Simulation summary

r2SCAN + T-matrix and Boltzmann transport predicts that C on Al's site in wurtzite AlN [P63mc] (charge -1, C relaxed off the site, no free-carrier scattering, averaged over directions) (remark: this method missed its lab check on dopants that give free carriers; the defect's scattering is probably a little low) has a defect concentration n_d that lowers κ_L by 10% at room temperature of 8e+18 per cm³ and a defect concentration n_d that lowers κ_L by 50% at room temperature of 1.2e+20 per cm³.